DFT results

compound & case & method & remark & Al-C bond distance [angstrom] & shortest Al–Cl bond length [angstrom] & longest Al-Cl bond distance [angstrom] & adsorbate–surface Al–Si bond length [angstrom] & vertical distance above the highest heavy atom of the adsorbate-free surface [angstrom] \\
\hline
adsorbate-free Si(100) with buckled Si-Si dimers in a p(2×2) arrangement & Al atom (bonded to C and 2 Cl, and to Si of the surface) of intact adsorbed AlMeCl2, at a coverage of 0.85/nm² & r²SCAN+rVV10 & at best metastable, as a reacted form is lower & 1.93 & 2.33 & 2.37 & 2.43 & 1.9 \\